DFT results

HSE06 on r²SCAN geometries predicts that an O atom (bonded to 2 Ga and 1 Zn; 2.59 Å from the defect) at interstitial H (charge +1; as a hydroxyl; nearest metals Ga at 2.6 Å, Zn at 2.7 Å, In at 2.7 Å, In at 3.0 Å and In at 3.0 Å) in amorphous InGaZnO4 (cooled at 270 K/ps) (remark: such values missed their lab check; a learned potential made the glass; includes a lasting rearrangement of the glass) has a quadrupole coupling C_Q of ¹⁷O of 5.14 MHz.
rev-vdW-DF2 predicts that cyclo[CH2CH2CH2CH2CH2CH2] adsorbed on Mo/N-terminated β-Mo2N(001) has a C-C bond length within the adsorbate of 1.53 Å.
scalar-relativistic r²SCAN gives the isolated neutral P–W diatomic system (lowest electronic state found, head-on collision, by centre-of-mass energy) (remark: not checked against measurements) a distance of closest approach (at 1000 eV) of 0.571 Å and a distance of closest approach (at 3000 eV) of 0.4023 Å.
DD-r²SCAN gives Pt on Si's site in α-quartz SiO2 (P3221) (net spin 1 μB at charge +1 and 2 μB at charge 0) (remark: the spin is unsure; such values missed their lab check) a relaxation energy (charge +1, from the geometry of charge 0) of 1.15 eV, a Huang Rhys factor (charge +1, from the geometry of charge 0) of 41, an effective phonon energy (charge +1, along the +1/0 configuration coordinate) of 21 meV, a relaxation energy (charge 0, from the geometry of charge +1) of 1.48 eV, a Huang Rhys factor (charge 0, from the geometry of charge +1) of 43 and an effective phonon energy (charge 0, along the +1/0 configuration coordinate) of 28 meV.
rev-vdW-DF2 predicts that SiH2N(CH3)2* → N(CH3)2* + SiH2* on Si-terminated Mo3Si(110) (remark: this method missed its lab check; further bonds break past the saddle) has an activation barrier from the adsorbed reactant of 0.78 eV.
rev-vdW-DF2 predicts that the reaction Ru(cymene)(tmm)* → Ru(cymene)* + tmm* on Ru(0001) (cymene: p-cymene, tmm: trimethylenemethane) (remark: this method missed its lab check; the path may rise further; only an estimate, as no saddle converged) has an activation barrier from the adsorbed reactant of 1.33 eV and an energy of the transition state relative to the gas-phase reactant of -0.47 eV.
HSE06-D3(BJ)//r²SCAN+rVV10 gives the reaction N-H* + Ru(tmm)(CO)3 → N-Ru(CO)3(tmm·H)* (Ru(tmm)(CO)3 = tricarbonyl(trimethylenemethane)ruthenium) at a full inhibitor layer of acetylacetone (enol) (bound by Hacac + NH2* → C5H7O2* + NH3; 3.4 per nm²) on amorphous Si3N4 surface with 4.3 NH2 nm⁻² and 4.3 NH nm⁻² (1.16 nm² cell) (remark: not checked against measurements; from a constrained structure, not a true saddle; its edge-sharing tetrahedra may be unusually reactive; one patch of a glass that a learned potential made; the slab has a lower form) a transition-state energy (relative to the separated reactants) of 3.72 eV, an activation barrier (from the adsorbed state) of 4.22 eV and a shift of the transition-state energy by the inhibitor (inhibited less uninhibited surface, each at its best site) of 3.37 eV.
RPBE on rescaled rev-vdW-DF2 geometries gives substitutional Sb at a lattice site 4.6 Å below the stepped Ir(211) surface (remark: the same calculation in rev-vdW-DF2 missed its lab check on pure metals) a substitution energy (Sb taken from gaseous SbH3 minus 3/2 H2, Ir returned to solid Ir) of 0.41 eV.